First-principles data

LAK on r2SCAN geometries predicts that an O atom (bonded to 3 Ga; 3.09 Å from the defect) at an O vacancy holding one H (charge -1; as H on metal; the missing O was bonded to 4 Ga; nearest metals Ga at 1.4 Å, Ga at 1.8 Å, Ga at 2.3 Å, Ga at 2.5 Å and Ga at 3.3 Å) in a-InGaO (In:Ga = 1:5) (remark: such values missed their lab check; a learned potential made the glass; it may ionize in a larger cell; metals trap two of the electrons, and in HSE06 such forms are almost never as stable as charge +1) has a quadrupole coupling C_Q of ¹⁷O of 4.25 MHz.

optB88-vdW//rev-vdW-DF2 gives the reaction HfCpCl2* → HfCl2* + (Cp)* on Si-terminated HfSi(210) (axes b < c < a) (remark: the same calculation in rev-vdW-DF2 missed its lab check; DFT didn't follow the whole path) an activation barrier from the adsorbed reactant of 1.39 eV.

RPBE//r2SCAN+rVV10 gives the removal of one surface atom as Ag(g) on initially bare Ag(111), after adsorbing 3.5 F per nm² (0.86 nm² cell) (remark: not checked against measurements; an upper bound) a removal energy (at the easiest site found, with any ligands taken from the surface) of 2.09 eV.

ωB97M-V//r2SCAN+rVV10 predicts that the reaction SiH3* → SiH2* + H* (decomposition of an adsorbed fragment; the group's H moves to a surface Si atom that is bonded to its site) at the two atoms of one dimer (Si-SiH3 and bare Si) on otherwise H-covered cubic SiC(001)-2×1 (3C polytype) (1.52 nm² surface cell) (remark: r2SCAN+rVV10 missed its lab check on barriers) has an activation barrier of 1.30 eV and a reverse barrier of 1.27 eV.

ωB97X-D3(BJ) predicts that the gas-phase addition of SiH₄ to Ta((CH₃)₃CN)(N(CH₃)₂)3 to give Ta((CH₃)₃CNH)(N(CH₃)₂)3(SiH₃) (with SiH₄ as the second reactant) has a H-Si distance (broken bond, in the product) of 2.69 Å, a H-Si Mayer bond order (broken bond, in the product) of 0.00, a Ta-Si distance (new bond in the product) of 2.62 Å, a Ta-Si Mayer bond order (new bond in the product) of 0.96, a H-N distance (new bond in the product) of 1.01 Å and a H-N Mayer bond order (new bond in the product) of 0.93.

rev-vdW-DF2//r2SCAN+rVV10 predicts that the reaction O-H* + SiH2(NHtBu)2 → O-SiH2(NHtBu)* + tBuNH2 (first ligand exchange) on monoclinic HfO₂(1̄11) hydroxylated to 2.3 terminal OH/nm² and 2.3 bridging OH/nm² (1.31 nm² supercell) (remark: r2SCAN+rVV10 missed its lab check on barriers; the saddle may be that of another motion) has a transition-state energy (relative to the separated reactants) of -0.78 eV and a reverse barrier (from an intermediate) of 0.23 eV.

PBEsol on r2SCAN geometries predicts that an added Mg atom in a-TaC (largest interstitial voids as initial sites, relaxed, arithmetic mean over sites) (remark: the same calculation in r2SCAN missed its lab check; a learned potential made the glass; an estimate, as the glass settled further at some sites; the glass settled further at some sites; other atoms move most in some hops; single hops understate the barrier to diffusion) has a solution energy at the easiest hop's saddle (against bulk Mg) of 1.14 eV.

RPBE//rev-vdW-DF2 gives MoO₂Br₂* → MoO₂Br* + Br* on Mo(110) precovered with 3.6 C₂H₅/nm² (surface cell area 1.12 nm²) (remark: the saddle has no imaginary mode on a rigid slab; the layer rearranges into a higher form than its reference, and a lower one may exist) an energy of the transition state relative to the gas-phase reactant of -2.05 eV and an energy of the transition state less that on the clean surface, both relative to the gas of 1.02 eV.

DD-r2SCAN gives Vac_N–Ti_Si in β-Si₃N₄ (3-fold Si-coordinated N site, mean distance 1.73 Å, total magnetic moment 0 μB for q = -1 and 1 μB for q = -2, metastable configuration for q = -2) (remark: such barriers missed their lab check, and real ones can be far lower) a classical capture barrier from the configuration-coordinate curves (electron capture at charge -1) of 1.05 eV and a Marcus capture barrier (electron capture at charge -1) of 1.04 eV.

HSE06 ΔSCF on r2SCAN+rVV10 geometries gives a Zr atom (in C7H12NOZr; bonded to O, N and 5 C, and to 3 O of the surface) of the adsorbed product of the step O-Zr(C5H5)(NMe2)2* + H2O → O-Zr(C5H5)(NMe2)(OH)* + HNMe2 (earlier: ZrCp(NMe2)3 binds at O-H and loses NMe2 as HNMe2) on hydroxylated hexagonal La₂O₃(0001) (10.0 OH/nm²) (adsorption density 0.83 nm⁻²) (remark: its lab check passed, but had no case like this; one of several forms of this termination; the surface is metastable, as it has a lower form; its calibration, in a metal, may not carry over; the product may have lower forms; a little less sure, as it converged slowly; less sure for a transition metal in a compound) a core-level Zr 3d5/2 binding energy (from the vacuum level of the adsorbate-free surface, calibrated to one measured line) of 184.64 eV.

RPBE//rev-vdW-DF2 predicts that SiH₂I₂(ads) → SiH₂I(ads) + I(ads) over Cl-precovered (7.2 per nm²) Ru/Si-terminated RuSi(110) of the CsCl type (surface cell area 0.97 nm²) (remark: the surface itself rearranges; only an estimate, as no saddle converged; it binds differently on the clean surface; the clean surface's value is doubtful) has an energy of the transition state less that on the clean surface, both relative to the gas of 2.15 eV.

ωB97X-D3(BJ) gives the reactant complex of the gas-phase ligand exchange Pt(CH3)2(cod) + AlH(CH3)2 → PtH(CH3)(cod) + Al(CH3)3 (singlet; cod: 1,5-cyclooctadiene) a Pt-C distance (bond that the reaction breaks) of 2.05 Å, a Pt-C Mayer bond order (bond that the reaction breaks) of 0.99, a Al-H distance (bond that the reaction breaks) of 1.61 Å, a Al-H Mayer bond order (bond that the reaction breaks) of 0.87, a Pt-H distance (bond that the reaction forms) of 3.15 Å and a Pt-H Mayer bond order (bond that the reaction forms) of 0.04.

HSE06 on r2SCAN geometries gives an O atom (bonded to 2 Ga and 1 Zn; 2.83 Å from the defect) at interstitial H (charge -1; as H on metal; nearest metals Ga at 1.6 Å, Ga at 2.7 Å, Zn at 2.8 Å, Zn at 3.0 Å and Ga at 3.0 Å) in amorphous Ga-Zn oxide (Ga:Zn = 2:1) (remark: such values missed their lab check; a learned potential made the glass; usually not the lowest form at this charge; includes a lasting rearrangement of the glass) a quadrupole coupling C_Q of ¹⁷O of 3.77 MHz.

harmonic transition-state theory on rev-vdW-DF2 gives the reaction Ni(CH2CHCH2)(Cp)* → Ni(Cp)* + CH2CHCH2* on Al/Ni-terminated NiAl(110) precovered with 12.8 Al per nm² (surface cell area 0.94 nm²) (remark: this method missed its lab check on clean surfaces' barriers; the surface itself rearranges; the barrier may be far too high, as the path may not begin at the reactant's lowest pose; may be too fast, as any rise to the separated fragments isn't counted) a log10 of the forward rate constant in s⁻¹ (200 °C) of -3.6, a log10 of the forward rate constant in s⁻¹ (300 °C) of -0.6 and a log10 of the forward rate constant in s⁻¹ (400 °C) of 1.4.

DFT-r2SCAN gives the recoil ejection of OSiF2(OH) from the surface of amorphous SiO₂ with free surface OH in reconstructed form, with HF added at 5.5 per nm² (OSiF₂(OH) with 1 O-Si bond to the surface given a translational kick straight out along the normal, its O starting 2.54 Å under the highest atom, in a 1.45 nm² cell at 0 K) (remark: a learned potential made the glass) a length of its O-Si bond to the surface (before the kick) of 1.61 Å, a mean O-Si bond length within the group (before the kick) of 1.60 Å, a mean F-Si bond length within the group (before the kick) of 1.58 Å, a O-H bond length within the group (before the kick) of 1.03 Å, a total Bader charge of the group (before the kick) of -0.83 e and a Bader charge of the kicked O (before the kick) of -1.61 e.

DFT-r2SCAN gives Bᵢ in zinc blende GaP (space group No. 216) (defect charge of +1) a distance from B to P (the 2 nearest P) of 1.87 Å, a stretching force constant between B and P (the 2 nearest P) of 13.2 eV/Å², a distance from B to Ga (the nearest Ga) of 1.97 Å and a stretching force constant between B and Ga (the nearest Ga) of 14.1 eV/Å².